1. IrRh₄Mg [C2/m]: r²SCAN absorption cross section per particle volume (C_abs/V) for a small sphere immersed in water, 400 to 700 nm 8.9 μm²/μm³, absorption cross section per particle volume (C_abs/V) for a small sphere immersed in water, 700 to 1350 nm 1.9 μm²/μm³
2. Pt₂FeMn [P4/mmm]: r²SCAN μ0M 0.75 T, spin polarization at the Fermi level -60 %
3. NiRhSe4 [P2/m]: r2SCAN+rVV10 formation energy per atom -0.41 eV per atom
4. Sc4PtGeO [Cmcm]: r²SCAN principal component of the electric field gradient at the germanium site -4.19 ×10²¹ V/m², EFG asymmetry parameter η at the Ge site 0.17, Ge quadrupolar coupling magnitude 19.9 MHz, highest pure quadrupole resonance frequency of germanium 3.30 MHz, principal component of the electric field gradient at the oxygen site 2.78 ×10²¹ V/m², EFG asymmetry parameter η at the O site 0.07
5. CuLa₃N [P4/mbm]: r2SCAN+rVV10 Bader volume averaged over La sites 25.4 Å³, Bader volume averaged over Cu sites 32.4 Å³, Bader volume averaged over N sites 14.7 Å³
6. NpHI₂ [Cm], 237Np Mössbauer spectroscopy: r2SCAN+rVV10 neptunium isomer shift referenced to NpAl₂ 28 mm/s
7. C6H6LaNO8S [P-1]: r2SCAN+rVV10 electron band mass 8.80 m_e
8. PdZrF6 [R-3]: r²SCAN energy above the convex hull 40 meV/atom, cohesive energy per atom 4.90 eV per atom, volumetric mass density 4.20 g/cc